At the rev-vdW-DF2 level, an adlayer of dmbd on Ru(0001) (1.02 nm² cell, dmbd: 2,3-dimethylbutadiene) shows a work function Φ at 1.0 nm⁻² of 4.28 eV, a mean Bader charge per adsorbate at 1.0 per nm² of -0.52 e, a work function Φ at 2.0 nm⁻² of 3.66 eV, a mean Bader charge per adsorbate at 2.0 per nm² of -0.54 e, a work function Φ at 2.9 nm⁻² of 3.29 eV and a mean Bader charge per adsorbate at 2.9 per nm² of -0.60 e.
At the RPBE on rescaled r2SCAN geometries level, a freestanding 0.67 nm (110) film of cubic Mo [Im-3m] (3 atomic layers, with 7.1 Cl atoms/nm² adsorbed in an ordered layer on the top face) (remark: this method missed its lab check on elements' work functions) shows an electron work function W, mean of the top and bottom sides of 4.45 eV.